Calculated properties

Formula & Space group & Functional & Average distance from Mg to its 4 nearest neighbors [Å] \\
\hline
MgZn3S3Te & Amm2 & GGA-PBE & 2.510 \\
Hg2Mg3ZnSe6 & P1 & GGA-PBEsol & 2.567 \\
Mg3ZnS3Te & Amm2 & GGA-PBE & 2.538 \\